PbCdI4 in #12, Al-for-Cd substitution, site fraction 1/6 by r²SCAN+rVV10 → ΔE_sub 1.3 eV
K3NiO2 in #136, (100) facet, t_film = 6.0 Å by HSE06 → net magnetization 0.2 Bohr magnetons per atom
TaIr in #51, Mn-for-Ir substitution (site 1 of 2), site fraction 1/12 by HSE06 → density of states N(E) averaged over approximately EF ± 0.4 eV 0.589 states/eV per atom
Hf4Ta2Al3C3 in #15, neutral Al on the Ta site, relative to the pure elements, supercell of 24 atoms by r2SCAN → defect formation enthalpy ΔHf 1.9 eV
Zr6CO2 in #162 by r2SCAN → a 5.683 Å, length of lattice vector c 5.230 Å, mass per unit volume 6.714 g/cm^3, average nearest-neighbor distance ⟨dNN⟩ 2.291 Å, closest atom–atom distance 2.285 Å
RbSn2Cl5 in #140 by MACE-MPA-0 (machine-learned potential) → formation energy -1.4 eV per atom
Ga2SSe2 in #8 by PBEsol (remark: without LO-TO splitting) → highest phonon wavenumber at q = 0 (without LO–TO splitting) 335 1/cm
Ti8Cd2CuAg in Pmm2 by LDA → density of states N(E) averaged over approximately EF ± 0.4 eV 0.993 states/eV per atom
NbCr2Se6 in #12 by rVV10 → density of states N(E) averaged over approximately EF ± 0.2 eV 0.416 states/eV per atom, spin polarisation in the vicinity of the Fermi level 47.44 %, VRH shear modulus G 23.49 GPa, VRH Young's modulus 59.55 GPa, largest local magnetic moment (spin contribution) 2.592 μ_B, νH 0.267
NbTi2SiC4 in #156, (11-20) facet, t_film = 6.5 Å by rMS-RPBEl (remark: doubtful: it includes the strain energy of another functional's geometry) → surface energy per unit area 1.8 J/m^2
Mg3GaAlN4 in #9, neutral vacant Ga site, 36-atom simulation cell by HSE06 (remark: doubtful) → net μ_spin per cell 3 μ_B
Hf2Zr2N3 in #2 by PBEsol → density of states N(E) averaged over approximately EF ± 0.4 eV 0.361 states/eV per atom
RuCoCu2 in #123, Pd-for-Ru substitution, site fraction 1/9 by PBEsol (remark: doubtful) → net μ_spin per cell 17.69 μ_B
tetragonal perovskite SrHfO3, Ta-for-Hf substitution, 12.5% Ta doping by r2SCAN → a 5.732 Å, length of lattice vector c 8.280 Å, mean dopant-site bond length (CN = 6) 2.024 Å, per-atom volume change ΔV/V0 -0.539 %
Co2PdSi2 in #127 by PET-OMat-S (machine-learned potential) → bulk modulus 202 GPa
ZrPtSSe3, In-for-Zr substitution in a sheet, site fraction 1/6 by PBEsol (remark: doubtful) → WF 5.4 eV
Zn2SnSe4 in #82, vanadium-for-Sn substitution, site fraction 1/5 by r²SCAN+rVV10 → net μ_spin per cell 1 μ_B, largest local magnetic moment (spin contribution) 1.115 μ_B
HfZrGe2 in #166, neutral vacant Zr site, 28-atom simulation cell by r²SCAN+SOC → density of states N(E) averaged over approximately EF ± 0.4 eV 0.321 states/eV per atom
Hg5SeTe4 in #82 by HSE06 → calculated HOMO-LUMO energy gap ΔEHL 0.000 eV
Cd4HgTe5 in I-4m2 by r2SCAN → average volume per atom 35 Å^3/atom
Ag2CdGeS4 in #121, (100) facet, t_film = 11.2 Å by HSE06 → surface energy per unit area 0.6 J/m^2
MnFe4Ni5 in P4/m by MEAM (force field) (remark: without LO-TO splitting) → highest phonon wavenumber at q = 0 (without LO–TO splitting) 270 1/cm
LiO2 in #205, (001) facet, t_film = 9.6 Å by r²SCAN+D4 (remark: doubtful: the cells may be in different spin or electronic states, so their differences needn't come from the stated change) → surface energy per unit area -0.1 J/m^2
Au4InSb in #13 by AM05 → density of states N(E) averaged over approximately EF ± 0.4 eV 0.367 states/eV per atom
Ba2Ir2BGe2 in #12, (010) facet, t_film = 8.6 Å by r²SCAN+SOC → WF 3.5 eV
Cs4PtO4 in #12, (010) facet, t_film = 9.9 Å by r2SCAN → E_vac − E_CBM 3.4 eV
Cd2ZrO4 in #95 by MACE-MPA-0 (machine-learned potential) → bulk modulus 123 GPa
Sc4Ir2CuAgAl8 in #8 by SevenNet-l3i5 (machine-learned potential) → VRH shear modulus G 29.18 GPa, VRH Young's modulus 80.04 GPa, largest normal-mode wavenumber at the simulation cell's Brillouin-zone center 329.2 1/cm, formation energy referenced to the Amm2 phases of Sc2IrCuAl4 and Sc2IrAgAl4 -3.848 meV/atom, νH 0.371, longitudinal wave velocity of the polycrystalline aggregate 4.993 km s⁻¹
LuCu2Si2 in I4/mmm, neutral Si vacancy, 25-atom cell, from the pure elements by r²SCAN-L (remark: doubtful: it includes the strain energy of another functional's geometry) → defect formation enthalpy ΔHf 1.7 eV
YHOS in P21/m, (010) surface, 3.9 Å film by LDA → E_vac − E_CBM 2.4 eV
TiCrAl6 in #123 by HISS → density of states N(E) averaged over approximately EF ± 0.4 eV 0.251 states/eV per atom, spin polarisation in the vicinity of the Fermi level -29.53 %, largest local magnetic moment (spin contribution) 3.404 μ_B
RhPt2 in I41/amd, (101) surface, 7.6 Å film by PBEsol → density of states N(E) averaged over approximately EF ± 0.2 eV 1.738 states/eV per atom